Calculated properties

Compound, Symmetry, Functional, Result
AgBi2SbTe4, No. 10, r²SCAN+rVV10, mean Bader charge (Ag) 0.20 e; mean Bader charge (Bi) 0.57 e; mean Bader charge (Sb) 0.35 e; mean Bader charge (Te) -0.42 e
Ni3B, No. 11, DFT (r2SCAN), mean Bader charge (Ni) 0.04 e; mean Bader charge (B) -0.11 e
Mg6Ni2In, No. 71, DFT (r2SCAN), mean Bader charge (Mg) 1.40 e; mean Bader charge (Ni) -2.95 e; mean Bader charge (In) -2.52 e
RuPd3Pt4, No. 139, DFT (r2SCAN), mean Bader charge (Ru) 0.57 e; mean Bader charge (Pd) 0.09 e; mean Bader charge (Pt) -0.21 e
CuAu2Zn4, No. 166, DFT (r2SCAN), mean Bader charge (Cu) 0.06 e; mean Bader charge (Au) -0.97 e; mean Bader charge (Zn) 0.47 e
BaAu, No. 63, DFT (r2SCAN), mean Bader charge (Ba) 1.21 e; mean Bader charge (Au) -1.21 e
YCuSn, No. 186, DFT (r2SCAN), mean Bader charge (Y) 1.63 e; mean Bader charge (Cu) -0.64 e; mean Bader charge (Sn) -0.99 e
La6CoPdPt2, R3, DFT (r2SCAN), mean Bader charge (La) 1.11 e; mean Bader charge (Co) -1.50 e; mean Bader charge (Pd) -1.45 e; mean Bader charge (Pt) -1.83 e
ScZr2Se, No. 63, DFT (r2SCAN), mean Bader charge (Sc) 1.28 e; mean Bader charge (Zr) 0.15 e; mean Bader charge (Se) -1.59 e
LiMgF3, R3c, DFT (r2SCAN), mean Bader charge (Li) 0.92 e; mean Bader charge (Mg) 1.79 e; mean Bader charge (F) -0.90 e
Sc4BiS2, No. 63, DFT (r2SCAN), mean Bader charge (Sc) 1.35 e; mean Bader charge (Bi) -1.83 e; mean Bader charge (S) -1.80 e
RbMnSb, No. 129, r²SCAN+rVV10, mean Bader charge (Rb) 0.72 e; mean Bader charge (Mn) 0.69 e; mean Bader charge (Sb) -1.41 e